Calculated properties

According to TASK, a P vacancy with added F near the interface of Al2O3 on In-terminated InP(001) (2.0 Å into the InP from interface 1, the upper cation-terminated (001) face of InP against Al2O3) (remark: one site in one model; includes a wider rearrangement of the stack; its depth differs with its charge; the same calculation in HSE06 missed its lab check) has a transition level above valence band of InP (+2/0) of 0.36 eV and a transition level above valence band of InP (0/-2) of 1.62 eV.
According to r2SCAN meta-GGA, an O atom (bonded to 1 In and 2 Ga; 2.75 Å from the defect) at interstitial H (charge -1; as H on metal; nearest metals In at 1.8 Å, Ga at 2.0 Å, Zn at 2.0 Å, Ga at 2.8 Å and Ga at 3.1 Å) in amorphous In-Ga-Zn oxide (In:Ga:Zn = 3:2:1) (remark: such values missed their lab check; a learned potential made the glass; usually not the lowest form at this charge) has a quadrupole coupling C_Q of ¹⁷O of 6.29 MHz and a field-gradient asymmetry η of 0.05.
At the HSE06 on r2SCAN geometries level, an O atom (bonded to 2 Ga and 1 Zn; 3.43 Å from the defect) at an O vacancy (charge +2; the missing O was bonded to 2 Ga and 1 Zn; nearest metals Ga at 1.8 Å, Zn at 2.3 Å, Ga at 2.4 Å, Ga at 3.1 Å and Ga at 3.1 Å) in amorphous Ga-Zn oxide (Ga:Zn = 2:1) (remark: such values missed their lab check; a learned potential made the glass) shows a quadrupole coupling C_Q of ¹⁷O of 5.26 MHz.
According to PBEsol on rescaled r2SCAN geometries, a free-standing 1.17 nm thick (010) film of NiSi in Pnma (7 atomic layers, with 3.5 Cl atoms/nm² adsorbed in an ordered layer on the top face, 300 K, current along [100]) (remark: not checked against measurements) has a ballistic conductance per width of 7.79 G₀/nm, a ballistic conductance per cross-sectional area of 0.518 ×10¹⁵ S/m², a ratio to the bulk's ballistic conductance per area of 0.791, a ratio to the bulk's conductivity (at the same constant relaxation time) of 0.528 and a ratio to the clean film's ballistic conductance (along the same crystal direction) of 0.863.
At the harmonic transition-state theory on optB88-vdW//rev-vdW-DF2 level, COOH(ads) → CO(ads) + OH(ads) on Al-terminated ZrAl3-type ZrAl3(110) (remark: the same calculation in rev-vdW-DF2 missed its lab check on barriers) shows a log10 of the forward rate constant in s⁻¹ (200 °C) of 4.6, a log10 of the forward rate constant in s⁻¹ (300 °C) of 6.1, a log10 of the forward rate constant in s⁻¹ (400 °C) of 7.1 and a log10 of the backward rate constant in s⁻¹ (300 °C, per site at unit coverages) of -2.5.
At the r2SCAN+rVV10 level, AlInSeTe2 monolayer (α-In2Se3 type, Te-Al-Se-In-Te bottom to top) (relaxed from a polar start, tetrahedral metal below and octahedral metal above) (remark: not checked against measurements) shows a valence band maximum relative to the vacuum above (at Γ) of -5.627 eV and a conduction band minimum relative to the vacuum above (at M) of -4.592 eV.
At the TASK level, H_i near the interfaces of Hf0.5Zr0.5O2 with a SiO2 interlayer on Si(001) (in a-SiO2 at a distance of 0.7 Å from interface 1, where the upper Si(001) surface meets SiO2, attached to 2 Si when q = +1 and 1 Si when q = -1) (remark: one site in one model; its rebonding leaves an atom further out short of a bond; not converged with the cell's size; its depth differs with its charge; the same calculation in HSE06 missed its lab check) shows an effective correlation energy U (charge 0) of -0.72 eV.
At the r2SCAN + harmonic transition-state theory level, migration of the S interstitial in AlN2Ti in I41/amd (S replacing N at rest, the N atom expelled, D along [001] (slowest direction)) (remark: not checked against measurements; the small cell strains the interstitial, raising its energy; the small cell strains the saddle, raising its energy; one saddle of the network is mostly a move of host atoms, with an assumed prefactor; a lower path may have been missed; most of the impurity would be trapped at vacancies, so a measured diffusivity would be lower) shows a log10 of the diffusivity in m²/s (100 °C) of -57.7, a log10 of the diffusivity in m²/s (400 °C) of -34.8, a log10 of the diffusivity in m²/s (800 °C) of -24.3, an activation energy of diffusion (Arrhenius slope at 400 °C) of 3.79 eV and a log10 of the diffusion prefactor D0 in m²/s (400 °C) of -6.4.
At the LAK on r2SCAN geometries level, an O atom (bonded to 1 In and 2 Zn; 3.50 Å from the defect) at an O vacancy (charge 0; the missing O was bonded to 3 In and 1 Ga; nearest metals In at 1.9 Å, In at 2.1 Å, In at 2.3 Å, Ga at 2.9 Å and Zn at 3.3 Å) in a-In–Ga–Zn–O with cation ratio In:Ga:Zn = 3:1:2 (remark: such values missed their lab check; a learned potential made the glass) shows a quadrupole coupling C_Q of ¹⁷O of 3.96 MHz.
At the HSE06 hybrid DFT level, interstitial H in amorphous In-Si-Zn oxide (In:Si:Zn = 3:1:2) (mean over samples, Fermi level at the conduction band minimum, against ½H2) (remark: a learned potential made the glass; not checked against measurements) shows a formation energy at the most stable site (charge +1) of -0.99 eV and a formation energy at the most stable site (charge -1, counting only the hydride at -1) of 0.48 eV.
At the HSE06 hybrid DFT level, substitutional F at the O site in a-InGaZnO with In:Ga:Zn = 5:1:6 (on a fourfold-coordinated O site with Zn (2.02, 2.03 Å) and In (2.17, 2.19 Å) neighbors in the defect-free host) (remark: a learned potential made the glass; not checked against measurements; one site in one model) shows a Fermi level, counted upwards from the conduction band minimum, at which the ion takes two electrons and parts into a neutral O vacancy and a distant ion (charge +1) of 0.91 eV.
According to r2SCAN+rVV10, the reaction Zn-O + NH3 → Zn-NH2 + H-O of one molecule with one Zn-O bond in Zn2SiO4 glass (at one 3.35 Å bond picked for a low transition state, with the attacked Zn bonded to 3 O, and the leaving O to 1 Si and 2 Zn at angles of 65°, 113° and 139° to the bond, with the molecule beside it, before it reacts) (remark: a learned potential made the glass; other bonds change too) has a Bader charge of the attacked Zn of 1.30 e, a Bader charge of the leaving O of -1.47 e, a Bader charge of the molecule's N of -1.28 e and a Bader charge of the transferred H of 0.50 e.
At the DD-r2SCAN level, the Ga-vacancy pair (Ga_Al–Vac_Al) in wurtzite aluminum nitride (total spin moment of 1 μB in the -2 charge state and 0 μB in the -3 charge state, with a metastable structure in the -2 charge state) shows a transition level above valence band (-2/-3) of 3.41 eV and a transition level below conduction band (-2/-3) of 3.23 eV.
At the r2SCAN on r2SCAN+rVV10 geometries level, an O atom (in HIOSb; bonded to H and Sb; accepting an H bond from O, donating an H bond to O) of the adsorbed product of the step O-SbI2* + H2O → O-SbI(OH)* + HI (earlier: SbI3 binds at O-H and loses I as HI) on (101)-oriented α-cristobalite SiO2 with a single-silanol surface concentration of 4.9 × 10¹⁴ cm⁻² (adsorbed at an areal density of 0.61/nm²) (remark: the product may have lower forms) shows a Bader charge of O (ground state) of -1.30 e.
According to r2SCAN+rVV10//rev-vdW-DF2, the reaction 2 MoF5(g) + 10/3 (CH3)3CNH2(g) → Mo2N(s) + 10/3 CH3C(CH2)CH3(g) + 7/6 N2(g) + 10 HF(g) (remark: this method missed its lab check, putting depositions too far uphill) has an electronic reaction energy of 6.47 eV, a reaction free energy with each gas at 1 bar (200 °C) of -0.19 eV, a reaction free energy with each gas at 1 bar (300 °C) of -1.43 eV and a reaction free energy with each gas at 1 bar (400 °C) of -2.68 eV.
At the HSE06-D3(BJ)//r2SCAN+rVV10 level, the ligand transfer F* + TiCl4 → Cl* + TiFCl3, which hands Cl to a top Ga atom (originally bonded to 5 F) on fivefold site of GaF3(01-12) (2.01 nm² surface cell) (remark: not checked against measurements) shows an energy of the most strongly bound state found (relative to the separated reactants) of -1.90 eV.